Computed values

underdense amorphous InGaZnO4 of density 4.75 g/cm³, O atom (bonded to 1 In and 2 Ga; 3.52 Å from the defect) at interstitial H (charge +1; as a hydroxyl; nearest metals Zn at 2.4 Å, Zn at 2.4 Å, Ga at 2.7 Å, In at 2.9 Å and Zn at 3.4 Å) by HSE06 on r2SCAN geometries (remark: such values missed their lab check; a learned potential made the glass) -> C_Q(¹⁷O) 5.79 MHz